Simulation summary

| compound | symmetry | case | observed | method | result |
|---|---|---|---|---|---|
| MgF2 | Pa-3 | - | MgF2 (P42/mnm): formation enthalpy -261.5 kcal/mol | DFT-r2SCAN | E_f -3.78 eV/atom |
| CrTh2N3 | Immm | (110) surface | - | r2SCAN+rVV10 | γ_surf 1.87 J/m^2 |
| SnTeO5 | P21/c | - | - | G0W0@r2SCAN | calculated electronic energy gap Eg in the G0W0 approximation 2.76 eV |
| Rh₆PbP₄ | P-6m2, hexagonal | - | - | DFT-PBE | magnetic moment 0.00 μ_B/atom |
| 2H-cadmium iodide | P-3m1, trigonal | - | - | a fit to the RPA's screening (on r2SCAN's bands) | screening parameter 1.19 Å⁻¹ |
| GaAs, doped with 10^19.08 cm⁻³ Zn, grown at 475 °C with anion share 0.7 and 10^−1 bar of hydrogen, annealed at 475 °C | - | - | - | VASP (PBEsol with hybrid band edges) | log₁₀ of the free-hole density nh in cm⁻³ 19.08; EA − EV 0.0223 eV; log₁₀(compensating charge density/cm⁻³) 15.61; supersaturation in energy terms -0.0946 eV |
| CaMg₂Al₆O₁₂ | P-6, hexagonal | - | - | DFT-r2SCAN | ρ_calc 3.96 g cm⁻³; decomposition energy ΔEd (compound minus competing phases) 64 meV per atom; E_coh 6.13 eV/atom |
| CaAgSi | Imm2, orthorhombic | - | - | DFT-r2SCAN | ρ_calc 4.75 g cm⁻³; decomposition energy ΔEd (compound minus competing phases) 1 meV per atom; E_coh 3.65 eV/atom; DOS(EF) 0.26 per eV per atom |
| CaPaRu₂ | Fm-3m, cubic | - | - | DFT-r2SCAN | E_f -0.19 eV/atom |
| CeZrRe₃Ru | P-3m1, trigonal | - | - | DFT-PBE | E_f -0.26 eV/atom |
| MgBe₂N₂ | P-3m1, trigonal | - | - | DFT-r2SCAN | E_f -1.21 eV/atom |
| ZrRhP | Pnma | - | - | DFT-PBEsol | average volume per atom 14.9 Å³/atom |